At the bond-order (force field) level, ordered Cd₀.₄Zn₀.₆Te (space group I-4m2) (+3.6% shear strain between [100] and [001]) (remark: without LO-TO splitting) shows a highest optical phonon frequency at Γ of 238 1/cm.
At the PBEsol level, Y₂SbTe (space group P4/mmm) (remark: without LO-TO splitting) shows a highest optical phonon frequency at Γ of 181 1/cm.
At the rVV10 level, ReSnS₄ (space group Cm) (remark: without LO-TO splitting) shows a highest optical phonon frequency at Γ of 377 1/cm.
According to r²SCAN, HgSn₂Pb₂Se₅ (space group Cm) (remark: without LO-TO splitting) has a highest optical phonon frequency at Γ of 217 1/cm.
At the r2SCAN+rVV10 level, SnTiSeTe₃ (space group P3m1) (remark: without LO-TO splitting) shows a highest optical phonon frequency at Γ of 261 1/cm.
At the HSE06 level, RhMoV₆ (space group Cmmm) (remark: without LO-TO splitting) shows a highest optical phonon frequency at Γ of 328 1/cm.
According to SevenNet-0 (machine-learned potential), Zn₅S₂SeTe₂ (space group Cm) (remark: without LO-TO splitting) has a highest optical phonon frequency at Γ of 254 1/cm.
At the PBEsol+D3(BJ)+SOC level, MgCsRbBrCl₃ (space group I4mm) (+1% biaxial strain in the (001) plane) (remark: without LO-TO splitting) shows a highest optical phonon frequency at Γ of 270 1/cm.